Computed values

We ran r²SCAN+rVV10//rev-vdW-DF2 on the reaction Ti(CH3)Cp2* → Ti(CH3)(Cp)* + (Cp)* on Si/Ti-terminated Ti5Si3(0001) (remark: this method puts whole depositions too far uphill; run without spin, with rev-vdW-DF2's change with spin added; the program warned about an electronic state; an adsorbate's ring lies on the surface, and has nearly left its metal) and found that its reaction energy (each species adsorbed separately) is -0.26 eV.
We ran HSE on V_N near the Si3N4/Al0.25Ga0.75N interface on the polar faces of Al0.25Ga0.75N (distance into Al0.25Ga0.75N from interface 1 of 3.9 Å, interface 1 being the metal-polar (0001) face of Al0.25Ga0.75N against Si3N4, neighbours 4 Ga) (remark: one site in one model; this method missed its lab check) and found that its transition level above valence band of amorphous Si3N4 (+1/0) is 2.22 eV, its transition level below conduction band of amorphous Si3N4 (+1/0) is 2.22 eV, its transition level above valence band of Al0.25Ga0.75N (0/-1) is 3.28 eV, its transition level below conduction band of Al0.25Ga0.75N (0/-1) is 0.44 eV, its transition level above valence band of amorphous Si3N4 (0/-1) is 2.49 eV and its transition level below conduction band of amorphous Si3N4 (0/-1) is 1.96 eV.
We ran ωB97X-D3(BJ) on gaseous RuH(cyclo[NSiH2NHSiH2])(chd)(CO)2 (chd: 1,3-cyclohexadiene) and found that its dipole moment is 5.35 D.
When an In atom (bonded to 6 O; 3.47 Å from the defect) at interstitial H (charge -1; as H on metal; nearest metals In at 1.8 Å, In at 2.2 Å, Zn at 2.8 Å, In at 3.2 Å and Ga at 3.4 Å) in amorphous indium gallium zinc oxide with an atomic ratio of In:Ga:Zn = 3:2:1 is calculated with r²SCAN (remark: not checked against measurements; a learned potential made the glass; usually not the lowest form at this charge; without the cell's charged background, about 0.2 eV higher per unit of positive charge; with the core hole its sign may differ), the initial-state In 1s binding-energy shift (relative to its element's mean in the defect-free film) is -0.32 eV and the initial-state In 1s binding-energy shift (relative to the same atom without the defect) is -0.22 eV.
We ran r²SCAN on an O atom (bonded to 2 In and 2 Zn; 2.73 Å from the defect) at an O vacancy with one H 3.7 Å away (charge -1; as H on metal; the missing O was bonded to 2 In and 2 Zn; the metals nearest to the vacant site are Zn at 1.8 Å, In at 2.0 Å, Zn at 2.3 Å, In at 2.7 Å and In at 3.4 Å) in amorphous indium gallium zinc oxide with an atomic ratio of In:Ga:Zn = 5:1:6 (remark: not checked against measurements; a learned potential made the glass; it may ionize in a larger cell; metals trap two of the electrons, and in HSE06 such forms are almost never as stable as charge +1; without the cell's charged background, about 0.2 eV higher per unit of positive charge; with the core hole its sign may differ) and found that its initial-state O 1s binding-energy shift (relative to its element's mean in the defect-free film) is 0.32 eV and its initial-state O 1s binding-energy shift (relative to the same atom without the defect) is 0.27 eV.
When an N atom (in C6H18N3Sn; bonded to 2 C and Sn; one of 2 alike) of reacted Sn(NMe2)4 (split into C6H18N3Sn (on Cu) and C2H6N (on Cu)) on Cu(111) (clean surface) (coverage 0.67 × 10¹⁴ cm⁻²) is calculated with PBEsol ΔSCF on r²SCAN+rVV10 geometries (remark: its lab check passed, but had no case like this; other products may be lower), the core-level N 1s binding energy (from the Fermi level, calibrated to one measured line) is 397.64 eV.
We ran CCSD(T)//ωB97X-D3(BJ) on the gas-phase dissociative ionization e⁻ + MoCp(NH2)2 → MoCp(NH2)⁺ + NH2 + 2 e⁻ (remark: not checked against measurements; a ground state's spin is unsure) and found that its thermochemical threshold energy at 0 K is 9.19 eV.
When a Ga atom (bonded to 6 O; to 5 O without the defect; 2.51 Å from the defect) at interstitial H (charge -1; as a hydroxyl; nearest metals Zn at 2.4 Å, Ga at 2.4 Å, Ga at 2.4 Å, Ga at 2.5 Å and Ga at 2.7 Å) in amorphous indium gallium zinc oxide with an atomic ratio of In:Ga:Zn = 1:4:1 is calculated with r²SCAN (remark: such values missed their lab check; a learned potential made the glass; metals trap two of the electrons, and in HSE06 such forms are almost never as stable as charge +1; includes a lasting rearrangement of the glass), the quadrupole coupling C_Q of ⁷¹Ga is -17.7 MHz and the field-gradient asymmetry η is 0.73.
When interstitial O near the interface of ZrO2/SiO2 on Si(001) (0.6 Å into the Si from interface 1, the upper (001) face of Si against SiO2, bonded to 2 Si at charge 0) is calculated with HSE (remark: one site in one model; shallow levels aren't counted; the defect moves or rebonds away from this site), the stable charge across the gap of Si is 0.00 e.
We ran PBE0-D3(BJ)//ωB97X-D3(BJ) on the entrance-channel complex of the gas-phase Ga(C2H5)3 + CH3 → Ga(CH3CH)(C2H5)2 + CH4 abstraction (calculated as a doublet) (remark: not checked against measurements) and found that its enthalpy at 298 K relative to the separated reactants is -22.3 kJ/mol.
We ran r²SCAN+rVV10 on the ligand transfer Cl* + Si(CH3)3(NMe2) → NMe2* + SiCl(CH3)3, which hands NMe2 to a top Hf atom (originally bonded to 4 O and 3 Cl) on chlorinated m-HfO2(-111), Cl areal density 9.2 × 10¹⁴ cm⁻² (1.31 nm² surface cell) (remark: includes the strain of a crowded layer) and found that its zero-point correction to the activation barrier (from the adsorbed state) is -0.05 eV, its zero-point correction to the transition-state energy (relative to the separated reactants) is -0.05 eV and its zero-point correction to the adsorption energy before reaction is 0 eV.
We ran r²SCAN+rVV10 on RuCp2 adsorbed on β-Si3N4(0001) with 6.0 Si-H and 6.0 NH per nm² (coverage 0.67 per nm², intact) and found that its net Bader charge on the adsorbate is 0.00 e and its vacuum level shift on adsorption is -0.19 eV.
When tetragonal (P42/nmc) Hf0.5Zr0.5O2 with Mg on 6.25% of the cation sites and Nb on 12.5% of the cation sites (stress-free, one quasi-random Hf13Zr13Nb4Mg2O64 cell) is calculated with GGA-PBEsol (remark: not checked against measurements; the tetragonal cell is distorted, and is tetragonal only on average), the shortest edge of the pseudocubic cell is 5.042 Å, the middle edge of the pseudocubic cell is 5.047 Å and the longest edge of the pseudocubic cell is 5.188 Å.
We ran RPBE//rev-vdW-DF2 on Zn(C2H5)2 adsorbed on Br-precovered Mo(110) with 5.3 Br atoms per nm² (surface cell area 1.12 nm²) (remark: the same calculation in rev-vdW-DF2 missed its lab check on clean surfaces; the layer rearranges into a higher form than its reference, and a lower one may exist) and found that its adsorption energy (negative if bound) is 0.57 eV.
We ran PBEsol on r²SCAN+rVV10 geometries on a free-standing (-111) slab of monoclinic (P21/c) ZrO2 with 6 cation layers (with 2 H2O taken up on each face, doped with 1 Al for Zr and 1 interstitial H per 44 Å² cell, dopants in the second cation layer) (remark: the same calculation in r2SCAN+rVV10 missed its lab check) and found that its segregation energy from the film's middle (negative if favorable) is -0.104 eV per Al.
We ran ωB97M-V/SMD//B3LYP-D4 on the aqueous cleavage of the Si-Br bond of Si(SiH3)3-Br (a cluster model of silicon after a halogen's etch) by HO2⁻ (keeping its O-O bond) (3 added explicit waters, c(etchant) = 1 mol/L, associative path instead of the lowest path located) (remark: this method missed its lab check; rough, as a constrained structure stands in for a saddle) and found that its Gibbs energy barrier at 25 °C (largest rise from the reactants or any minimum reached first) is 22.0 kJ/mol.